Calculated properties

[a calculation of effective masses (r2SCAN on HSE06's structure, without spin-orbit coupling)] tetragonal beryllium sulfide [P4_2/mnm]: mean hole mass = 0.74 mₑ, density-of-states mass of the electrons = 0.74 mₑ, electron mass in the lightest direction = 0.44 mₑ, electron mass in the heaviest direction = 0.53 mₑ, electrons' distance to the next band at their edge = 3.14 eV, density-of-states mass of the holes = 1.89 mₑ
[HSE] monoclinic yttrium carbonate [Cm]: calculated least direct gap = 6.75 eV, density = 3.59 g/cm³, energy above competing phases = 66 meV/atom
[r²SCAN] rhombohedral cesium azide [R-3m]: formation energy = -0.17 eV per atom [measured: CsN3 (I4/mcm): formation enthalpy -9.92 kJ/mol, or -0.0257 eV/atom]
[HSE] orthorhombic BiCaLi [Pnma]: volume = 26.0 Å³ per atom
[phonons alone in r2SCAN, at 300 K] L12 LaPd3 [Pm-3m]: mean free path of electrons at 300 K in r2SCAN = 25.2 nm
[r²SCAN] Zr3CdAl [Cmcm]: formation energy = -0.28 eV per atom
[r2SCAN+rVV10] monoclinic aluminum niobate: volume = 11.7 Å³ per atom
[r²SCAN] tetragonal HfO6Pb2Ti [P4mm]: density = 9.02 g/cm³, energy above competing phases = 15 meV/atom, cohesive energy = 6.02 eV/atom